DFT results

Crystal; Case; Functional; Remark; Molecular adsorption energy (negative if bound) [eV]
bare TiN(100); H2 adsorbed, 1.16 nm² cell; rev-vdW-DF2//r2SCAN+rVV10; not checked against measurements; -0.12
bare Mo(110); "MoCl5 adsorbed on a full inhibitor layer of butyl(dimethylamino)dimethylsilane (bound by SiMe2(nBu)(NMe2) → SiC8H20N* + ½ H2; 2.0 per nm²), 1.54 nm² cell"; optB88-vdW//r2SCAN+rVV10; "not checked against measurements; the adsorbed precursor is ionized, so this holds only at about one per cell"; -2.30
a-SiO₂ (4.1 OH/nm²); "methoxo(methyl)bis(methylcyclopentadienyl)hafnium adsorbed on a full inhibitor layer of acetic acid (bound by AcOH + OH* → C2H3O2* + H2O; 3.4 per nm²), 1.45 nm² periodic slab model"; optB88-vdW//r2SCAN+rVV10; "not checked against measurements; one patch of a glass that a learned potential made; the slab has a lower form"; -1.13
a-TiO₂ (4.1 OH/nm²); "tetrakis(dimethylamido)hafnium adsorbed on a full inhibitor layer of aniline (bound by aniline + OH* → C6H6N* + H2O; 2.7 per nm²), 1.46 nm² periodic slab model"; optB88-vdW//r2SCAN+rVV10; "not checked against measurements; one patch of a glass that a learned potential made"; -2.49